{"formula": "ordered ZnS0.75Te0.25", "sg": "No. 8", "xc": "r²SCAN+D4", "calculated widest gap near the Fermi level [eV]": 1.431, "calculated gap between filled and empty levels [eV]": 1.431}
{"formula": "MnMg2Cl6", "sg": "No. 12", "xc": "HISS", "largest spin moment on one atom [μB]": 4.638}
{"formula": "ZnY6Se5", "sg": "No. 12", "xc": "r²SCAN", "lattice constant a [Å]": 7.106, "lattice constant b [Å]": 12.28, "lattice constant c [Å]": 7.088, "density [g/cm³]": 5.657, "mean distance to the nearest neighbour [Å]": 2.840, "β of the conventional cell [°]": 109.4}
{"formula": "B2 PdCu", "sg": "Pm-3m", "case": "Si substituting for Pd, 1 in 16", "xc": "PBEsol", "substitution energy [eV]": -0.9}
{"formula": "PdRb2H4", "sg": "No. 139", "xc": "PBEsol", "formation energy [eV per atom]": -0.3}
{"formula": "Mo8Ti(010) surface", "sg": "No. 12", "case": "8.8 Å thick layer", "xc": "EAM (force field)", "surface energy [J/m²]": 2.1}
{"formula": "α-NiK3O2", "case": "neutral Ni vacancy (V_Ni), 24-atom host supercell", "xc": "r²SCAN+rVV10", "calculated widest gap near the Fermi level [eV]": 0.581, "calculated gap between filled and empty levels [eV]": 0.000}
{"formula": "LaIr3Pt2", "sg": "P6/mmm", "case": "Ba substituting for La, 1 in 6", "xc": "LDA (VWN)", "density of states within about 0.4 eV of the Fermi level [states/eV per atom]": 0.895}